Simulation summary

BaMg$_{2}$Ga$_{2}$N$_{4}$ [P4/m, tetragonal]; r2SCAN+rVV10; atomic volume: 13.2 Å3/atom
Y$_{3}$Ni$_{2}$Ge$_{3}$ [Cmcm, orthorhombic], helium at an interstitial site ($\mathrm{He_{i}}$); r2SCAN meta-GGA (remark: in a cell of 32 atoms); E$_{bind}$ (single He interstitial): -1.29 eV; effective volume of one added helium atom: 2.7 Å³